Simulation summary

SnTaS2 (P63/mmc) was studied in r2SCAN+rVV10, where its net spin moment equals 0.0 μB per atom.
GeIrSe (P21/c) was studied in the Wannier-Mott model (on r2SCAN's masses and permittivity) (remark: by the Wannier-Mott model), where its theoretical excitonic binding energy entering the optical bandgap equals 0.01 eV.